First-principles data

r²SCAN+rVV10 run on ZnTe0.244Se0.756 (space group F-43m), random alloy finished: mean nearest neighbour distances (Zn–Te) = 2.60 Å, mean nearest neighbour distances (Zn–Se) = 2.46 Å
r²SCAN run on Ir0.5Ge0.5O2 (space group P4_2/mnm, No. 136), chemically disordered alloy (remark: Its Ir was calculated without spin, though such an ion may have a moment. In our three tests the state with spin was the lower, so these values may be a wrong state's) finished: mean nearest neighbour distances (Ge–O) = 1.91 Å, mean nearest neighbour distances (Ir–O) = 1.97 Å
r²SCAN+rVV10 run on Hf0.63Sn0.37Se2 (space group P-3m1, No. 164), chemically disordered alloy finished: mean nearest neighbour distances (Sn–Se) = 2.71 Å, mean nearest neighbour distances (Hf–Se) = 2.68 Å
r²SCAN run on Ta0.75Ti0.25Fe2 (space group P6_3/mmc, No. 194), chemically disordered alloy finished: mean nearest neighbour distances (Ti–Ti) = 2.93 Å, mean nearest neighbour distances (Ti–Ta) = 2.97 Å, mean nearest neighbour distances (Ti–Fe) = 2.84 Å, mean nearest neighbour distances (Ta–Ta) = 2.97 Å, mean nearest neighbour distances (Ta–Fe) = 2.84 Å